AgCuZnAlS4 in I-4, wavelength: 1064, thickness: 10 by r2SCAN+rVV10 -> contrast of the reflectance between polarisations at 1064 nm 40 points
YCuAsO in P4/nmm, wavelength: 1064, thickness: 10 by r2SCAN -> contrast of the reflectance between polarisations at 1064 nm 68 points
Tm5As2S4 in P2/m, wavelength: 1064, thickness: 10 by r2SCAN -> contrast of the reflectance between polarisations at 1064 nm 36 points
Na3SnBi2 in Fmm2 by r2SCAN+rVV10 -> contrast of the reflectance between polarisations at 1064 nm 34 points
BaCuSbH in P4/nmm by r2SCAN+rVV10 -> contrast of the reflectance between polarisations at 1064 nm 60 points
Cu4Se3S in P63/mmc, wavelength: 1064, thickness: 10 by r2SCAN+rVV10 -> contrast of the reflectance between polarisations at 1064 nm 45 points
SrCuAsF in P4/nmm by r2SCAN+rVV10 -> contrast of the reflectance between polarisations at 1064 nm 71 points